First-principles data

r2SCAN with independent particles and r2SCANh's gap, where absorption reaches 1 per μm predicts that Cd2Sn2GeTe3Se2 (R3m) (gap: own, wavelength: 589, thickness: 500) (remark: by direct transitions alone, 0.05 eV above the indirect gap) has a threshold energy hν for an absorption coefficient of 1 per micron of 1.33 eV.
r2SCAN with independent particles and HSE06's gap, where absorption reaches 1 per μm gives tetragonal K2S4U (I4/mmm, no. 139) a threshold energy hν for an absorption coefficient of 1 per micron of 1.45 eV.
r2SCAN with independent particles and HSE06's gap, where absorption reaches 1 per μm predicts that monoclinic Ba4Bi2O12TaY (P2/m, no. 10) (gap: HSE06, wavelength: 589, thickness: 500) (remark: by direct transitions alone, 0.93 eV above the indirect gap) has a threshold energy hν for an absorption coefficient of 1 per micron of 2.65 eV.
r2SCAN with independent particles and HSE06's gap, where absorption reaches 1 per μm gives orthorhombic Ga2Se3 (gallium(III) selenide) (Cmc21, no. 36) (remark: by direct transitions alone, 0.27 eV above the indirect gap) a threshold energy hν for an absorption coefficient of 1 per micron of 1.40 eV.
r2SCAN with independent particles and HSE06's gap, where absorption reaches 1 per μm gives tetragonal LaMg2N4Nb (I-42m, no. 121) (remark: by direct transitions alone, 0.22 eV above the indirect gap) a threshold energy hν for an absorption coefficient of 1 per micron of 3.89 eV.
r2SCAN with independent particles and HSE06's gap, where absorption reaches 1 per μm predicts that Hg2WO4 (C2/c) (remark: by direct transitions alone, 0.24 eV above the indirect gap) has a threshold energy hν for an absorption coefficient of 1 per micron of 3.50 eV.
r2SCAN+U with independent particles and r2SCAN+U's gap, where absorption reaches 1 per μm gives rhombohedral CrFeO3 (R3c, no. 161) a threshold energy hν for an absorption coefficient of 1 per micron of 2.26 eV.
r2SCAN with independent particles and HSE06's gap, where absorption reaches 1 per μm predicts that monoclinic AuO3Sr2 (C2/m, no. 12) (remark: by direct transitions alone, 0.09 eV above the indirect gap) has a threshold energy hν for an absorption coefficient of 1 per micron of 2.38 eV.
r2SCAN with independent particles and G0W0's gap, where absorption reaches 1 per μm gives triclinic Hf8O15 (P1, no. 1) (remark: by direct transitions alone, 0.08 eV above the indirect gap) a threshold energy hν for an absorption coefficient of 1 per micron of 3.01 eV.
an independent-particle absorption spectrum (r2SCAN, shifted to HSE06's gap) predicts that orthorhombic Sb3Se2Te7Y (C2221, no. 20) (remark: by direct transitions alone, 0.19 eV above the indirect gap) has a threshold energy hν for an absorption coefficient of 1 per micron of 1.27 eV.
r2SCAN with independent particles and HSE06's gap, where absorption reaches 1 per μm predicts that monoclinic Bi8F6Ti (P21/m, no. 11) (gap: HSE06, wavelength: 193, thickness: 500) (remark: by direct transitions alone, 0.38 eV above the indirect gap) has a threshold energy hν for an absorption coefficient of 1 per micron of 1.59 eV.
r2SCAN with independent particles and HSE06's gap, where absorption reaches 1 per μm gives trigonal As3B3Li24O32P8 (P321, no. 150) a threshold energy hν for an absorption coefficient of 1 per micron of 1.19 eV.